Simulation summary

## AlF<sub>6</sub>InMg in P312
DFT (r2SCAN) results
electronic permittivity: 2.33
ionic permittivity: 10.0
refractive index: 1.53
birefringence: 0.001
reflectance below the gap: 0.043
electronic polarisability: 9.96 Å³ per formula unit